First-principles data

| Formula | Space group | Case | Theory | Remark | ¹⁷⁷Hf HFC principal value A$_{ii}$ (lowest in magnitude) [MHz] | Hafnium-177 hyperfine interaction tensor eigenvalue with the middle absolute value [MHz] | ¹⁷⁷Hf principal hyperfine coupling constant (largest in magnitude) [MHz] |
|---|---|---|---|---|---|---|---|
| monoclinic HfO2 | P21/c | In on Hf's site next to Sn on Hf's site, charge 0, spin 1/2, about C1 symmetry, nucleus: Hf with 7 O at 2.03 to 2.21 Å, 2.14 Å from the atom with the most spin | HSE06 | a lower, rearranged state exists; the isotropic part lacks core polarization | -17.4 | -18.5 | -20.3 |
| hafnium orthosilicate (HfSiO$_4$) | No. 141 | nearest-neighbor Si$_\text{Hf}$–Y$_\text{Hf}$ pair, charge 0, spin 1/2, about Cs symmetry, nucleus: Hf with 8 O at 2.11 to 2.29 Å, 4.64 Å from the atom with the most spin | HSE06 | a lower, rearranged state exists; the isotropic part lacks core polarization | -1.20 | -1.23 | -1.35 |